D024 HfPd3 (P63/mmc)
functional: GGA-PBEsol
softest optical mode frequency at q = 0 (negative if unstable): 70.51 cm-1

rhombohedral HgPb4S5 (R-3m)
functional: r²SCAN
calculated Eg (direct): 0.836 eV